First-principles data

According to DFT (PBE), spinel magnesium thiochromite has a maximum local magnetic moment of 2.72 μ_B, a J_s of 0.53 T and an E(lowest non-FM order) − E(FM) of 5 meV per magnetic atom.

According to r²SCAN+rVV10, Mn3FeTe4 (I-42m) (remark: the magnetic order is undecided) has a maximum local magnetic moment of 4.14 μ_B, a J_s of 0.05 T and an E(lowest non-FM order) − E(FM) of -314 meV per magnetic atom.

According to r²SCAN+U, Ca2Fe2O5 (Pmc21) has a maximum local magnetic moment of 3.84 μ_B, a J_s of 0.00 T and an E(lowest non-FM order) − E(FM) of -238.6 meV per magnetic atom. As measured, Ca2Fe2O5 (Pnma) has an ordered moment of 4.5 μB (for Fe, 4.2 K).

According to r²SCAN+U, BaPbV2O6 (I4mm) has a maximum local magnetic moment of 0.71 μ_B, a J_s of 0.00 T and an E(lowest non-FM order) − E(FM) of -25 meV per magnetic atom.

At the r²SCAN+U level, manganese(II) oxide (MnO) (Iba2, orthorhombic) shows a maximum local magnetic moment of 4.01 μ_B, a J_s of 0.00 T and an E(lowest non-FM order) − E(FM) of -112 meV per magnetic atom. When MnO (Fm-3m) is measured, the ordered moment is 4.58 μB (for Mn).

According to r2SCAN meta-GGA, Mn₄Fe₄Co₇Si₅ (R3m, rhombohedral) has a maximum local magnetic moment of 3.15 μ_B, a J_s of 1.28 T, a magnitude of the spin polarisation P at the Fermi energy of 19 % and an E(lowest non-FM order) − E(FM) of -46 meV per magnetic atom.

At the DFT (PBE) level, neptunium diarsenide (NpAs₂) (P4/nmm, tetragonal) shows a maximum local magnetic moment of 3.06 μ_B, a J_s of 0.00 T, a magnitude of the spin polarisation P at the Fermi energy of 0.0 % and an E(lowest non-FM order) − E(FM) of -7 meV per magnetic atom. As measured, NpAs2 (P4/nmm) has an ordered moment of 1.45 μB (ZrSiS type, for Np).

According to r2SCAN meta-GGA, α-potassium tetrafluoroargentate(II) (remark: the magnetic order is undecided) has a maximum local magnetic moment of 0.57 μ_B, a J_s of 0.09 T and an E(lowest non-FM order) − E(FM) of 0.0 meV per magnetic atom.